DFT results

Task: estimate the LAK on r2SCAN geometries result for a Zn atom (bonded to 4 O at 1.88 to 2.07 Å) in InGaZnO₄ quenched into the amorphous state at 270 K ps⁻¹ (defect-free, melt-quenched sample 4) (remark: such values missed their lab check; a learned potential made the glass).
Answer: C_Q (e²qQ/h) of ⁶⁷Zn -25.7 MHz